{"formula": "Ba2MnS3", "sg": "Pnma", "xc": "r2SCAN+rVV10", "net magnetic moment μ [Bohr magnetons per atom]": 0.00}
{"formula": "SrCaPd", "sg": "P21/c", "xc": "DFT (r2SCAN)", "mean imaginary relative permittivity ε″ due to interband transitions in the 800–2500 nm range": 32.2, "average C_abs/V of a small sphere in water (λ = 700–1350 nm) [μm² per μm³]": 7.2, "average C_abs/V of a small sphere in water (λ = 400–700 nm) [μm² per μm³]": 40.5}
{"formula": "CdBeTe₂", "sg": "Pna2₁", "xc": "Boltzmann equation in r2SCAN+rVV10", "relative coherence contribution to the lattice thermal conductivity at 300 K (BTE, r2SCAN) [%]": 1.44, "κL,max/κL,min at 300 K (r2SCAN, BTE)": 1.15, "smallest principal value of the lattice thermal conductivity tensor at 300 K from the Boltzmann transport equation with r²SCAN [W m-1 K-1]": 5.30, "mean fractional phonon linewidth at T = 300 K from r²SCAN Boltzmann transport calculations [%]": 0.80, "average κ_lat (r2SCAN+vdW, 300 K) [W m-1 K-1]": 5.8}
{"formula": "AcOCl", "sg": "P4/nmm", "case": "temperature: 300, mass of: O, mass: 32.0", "xc": "Boltzmann equation in r2SCAN, with O's mass set to 32", "relative coherence contribution to the lattice thermal conductivity at 300 K (BTE, r2SCAN, one element's mass changed) [%]": 2.19, "four-phonon contribution to the total scattering rate of heat-carrying phonons at 300 K with one element's mass modified (BTE, r2SCAN) [%]": 6.6, "κ-weighted median phonon MFP at 300 K with mass substitution on one element (Boltzmann transport, r2SCAN meta-GGA) [nm]": 17.4, "κph,a (300 K, r2SCAN BTE, modified mass for one atomic species) [W m-1 K-1]": 5.93, "phonon thermal conductivity along the b axis at T = 300 K from r²SCAN Boltzmann transport calculations with the mass of one atomic species modified [W m-1 K-1]": 5.93, "κL along c at 300 K (r2SCAN BTE, mass of one atomic species changed) [W m-1 K-1]": 1.94}
{"formula": "MgMoF₆", "sg": "R-3", "xc": "hybrid DFT (HSE06)", "computed band-gap energy [eV]": 2.30}
{"formula": "Ba2TbWO6", "sg": "Fm-3m", "xc": "DFT (r2SCAN)", "mass density [g/cm3]": 7.92, "E_hull (compound itself excluded from the hull) [meV per atom]": 8}
{"formula": "monoclinic Y₂MoO₆", "xc": "r2SCAN0", "net magnetic moment μ [Bohr magnetons per atom]": 0.00}
{"formula": "Ag₂CdSiTe₄", "sg": "I-42m", "case": "temperature: 300, bands: hse06, carriers: holes, doping: 19", "xc": "perturbation theory (r2SCAN)", "electronic contribution to the dielectric constant as entered in AMSET": 9.4}
{"formula": "CuAu-ordered CuInS2", "sg": "P-4m2", "xc": "perturbation theory (r2SCAN)", "electronic contribution to the dielectric constant as entered in AMSET": 9.0}
{"formula": "Na₂CoGeO₄", "sg": "Pmn2₁", "xc": "r2SCAN+U", "mass density [g/cm3]": 3.77, "E_hull (compound itself excluded from the hull) [meV per atom]": 28}
{"formula": "Y₃CoO₆", "sg": "Cmc2₁", "xc": "DFT (r2SCAN)", "remark": "without LO-TO splitting", "maximum zone-center phonon frequency (no LO-TO splitting) [1/cm]": 649}
{"formula": "Bi₄SiTe₇", "sg": "P-3m1", "case": "start: r²SCAN", "xc": "GW (G0W0 from r2SCAN)", "computed band-gap energy [eV]": 1.01}
{"formula": "ordered Mg₀.₂₅Zn₀.₇₅O", "sg": "Cm", "xc": "DFT (r2SCAN)", "mass density [g/cm3]": 4.98, "E_hull (compound itself excluded from the hull) [meV per atom]": 26}
{"formula": "ZrTe4", "sg": "P4/mcc", "xc": "r2SCAN+rVV10", "MFP below which phonons contribute 50% of κ_lat at 300 K (r²SCAN, BTE) [nm]": 55.6, "proportion of heat-carrying phonon scattering due to four-phonon interactions in an r2SCAN BTE calculation at 300 K [%]": 3.5}
{"formula": "NiPdSi₂", "sg": "P2₁/m", "xc": "DFT (r2SCAN)", "atomic volume [A^3/atom]": 13.4}
{"formula": "Y₂Sc₂Tl₂O", "sg": "I4/mmm", "xc": "hybrid DFT (HSE06)", "computed band-gap energy [eV]": 0.00}
{"formula": "SrLaMnSbO₆(11-2) surface", "sg": "Pc", "xc": "DFT (r2SCAN)", "remark": "may be polar", "surface energy σ [J/m^2]": 1.04}
{"formula": "K2Mg2Cd15", "sg": "R-3m", "xc": "DFT (r2SCAN)", "mass density [g/cm3]": 6.60, "E_hull (compound itself excluded from the hull) [meV per atom]": 41, "E_coh [eV per atom]": 1.19, "density of states at the Fermi level [per eV per atom]": 0.34}
{"formula": "RbClO₄(101) surface", "sg": "Pnma", "xc": "r2SCAN+rVV10", "surface energy σ [J/m^2]": 0.27}
{"formula": "Y2ZrN3", "sg": "I4/mmm", "xc": "r2SCAN, Reuss's bound at 300 K", "r2SCAN Reuss-averaged bulk modulus at 300 K [GPa]": 185.6}
{"formula": "BaRhSn(010) surface", "sg": "Pnma", "xc": "DFT (r2SCAN)", "surface energy σ [J/m^2]": 0.43}
{"formula": "CeBi₂O₄Se", "sg": "P4/mmm", "xc": "r2SCAN+rVV10", "net magnetic moment μ [Bohr magnetons per atom]": 0.00}
{"formula": "AgInSnSe₄(100) surface", "sg": "I-4", "xc": "r2SCAN+rVV10", "ionization potential (IP) [eV]": 6.00}
{"formula": "Ba₃Fe₂WO₉", "sg": "P6₃mc", "xc": "r2SCAN+U", "frequency of the lowest Γ-point optical mode [1/cm]": 52}